## tetragonal K2AlH5 in No. 123
WC results
hole conductivity effective mass (directional harmonic mean): 0.923 m_0

## tetragonal LaNaOSe in No. 129
DFT-LDA results
remark: doubtful
hole conductivity effective mass (directional harmonic mean): 0.629 m_0

## trigonal Na2ThBr3Cl3 in No. 157
HSE06+D3(BJ) results
remark: doubtful
hole conductivity effective mass (directional harmonic mean): 2.155 m_0

## LaCoH6 in R-3m
GGA-PBEsol results
remark: doubtful
hole conductivity effective mass (directional harmonic mean): 3.313 m_0

## tetragonal BeCdGe2As4 in No. 82
GGA-PBEsol results
hole conductivity effective mass (directional harmonic mean): 0.081 m_0
G_VRH: 38.24 GPa
E_Hill: 96.43 GPa
C11: 101.9 GPa
C12: 49.60 GPa

## LaGaOSeS in P21/m
DFT-LDA results
remark: doubtful
hole conductivity effective mass (directional harmonic mean): 0.499 m_0

## cubic Mg3HgO4 in No. 215
DFT-LDA results
hole conductivity effective mass (directional harmonic mean): 1.202 m_0

## Ba2La2O5 in C2/m
GGA-PBEsol results
hole conductivity effective mass (directional harmonic mean): 1.214 m_0
G_VRH: 33.19 GPa
E_Hill: 89.12 GPa
ν (Hill average): 0.343
polycrystalline P-wave velocity: 4.766 km/s

## rhombohedral GaSbO3 in No. 160
r²SCAN results
hole conductivity effective mass (directional harmonic mean): 1.596 m_0

## trigonal BaPtWO6 in No. 149
GGA-PBEsol results
hole conductivity effective mass (directional harmonic mean): 1.375 m_0
G_VRH: 33.48 GPa
E_Hill: 90.08 GPa
C11: 179.3 GPa
C12: 105.4 GPa

## Rb2PtO2 in Immm
GGA-PBEsol results
hole conductivity effective mass (directional harmonic mean): 1.413 m_0
G_VRH: 26.15 GPa
E_Hill: 68.68 GPa
ν (Hill average): 0.313
polycrystalline P-wave velocity: 3.595 km/s

## orthorhombic NiCd3O4 in No. 47
HSE results
remark: doubtful
hole conductivity effective mass (directional harmonic mean): 0.698 m_0

## cubic RbKNaAs in No. 216
GGA-PBEsol results
hole conductivity effective mass (directional harmonic mean): 0.250 m_0
G_VRH: 7.00 GPa
E_Hill: 18.64 GPa
C11: 29.45 GPa
C12: 12.82 GPa

## trigonal RbCsZn2As2 in No. 164
DFT-LDA results
hole conductivity effective mass (directional harmonic mean): 0.077 m_0
G_VRH: 25.37 GPa
E_Hill: 62.25 GPa
C11: 99.48 GPa
C12: 30.86 GPa

## rhombohedral SrCdAsI in No. 166
rVV10 results
hole conductivity effective mass (directional harmonic mean): 0.265 m_0
G_VRH: 13.66 GPa
E_Hill: 34.98 GPa
C11: 56.72 GPa
C12: 19.58 GPa

## triclinic RbAuSe2O8 in No. 2
HSE results
hole conductivity effective mass (directional harmonic mean): 2.955 m_0

## monoclinic SiC2O4 in No. 15
r2SCAN+rVV10 results
remark: doubtful
hole conductivity effective mass (directional harmonic mean): 3.194 m_0

## trigonal SrPbSO6 in No. 149
DFT-LDA results
remark: doubtful
hole conductivity effective mass (directional harmonic mean): 3.959 m_0

## rhombohedral CsRb2Na3P2 in No. 166
r²SCAN results
remark: doubtful
hole conductivity effective mass (directional harmonic mean): 1.449 m_0

## triclinic Cs2KLa3Te5Se in No. 1
r²SCAN results
hole conductivity effective mass (directional harmonic mean): 0.578 m_0
maximum zone-centre vibrational frequency of the computational cell: 147.3 1/cm
formation energy referenced to the C2/m phases of Cs2KLa3Te6 and Cs2KLa3Se6: 4.334 meV/atom

## Ga2S2BrI in Pmm2
HSE06+D3(BJ) results
remark: doubtful
hole conductivity effective mass (directional harmonic mean): 0.432 m_0

## rhombohedral Ba2CuO2F in No. 166
optB86b-vdW results
remark: doubtful
hole conductivity effective mass (directional harmonic mean): 5.347 m_0

## Ba6Te2S3Se in C2
r2SCAN+D4 results
hole conductivity effective mass (directional harmonic mean): 0.584 m_0

## Ge3Se2Te in C2/c
r²SCAN results
remark: doubtful: the gap is so narrow that the bands may be inverted
hole conductivity effective mass (directional harmonic mean): 0.026 m_0